Simulation summary

Compound	Symmetry	Theory	Average bond length from Bi to its 7 closest atoms [angstrom]
Hg3Bi2S2Cl8	C2/m	r²SCAN+D3(BJ)	2.815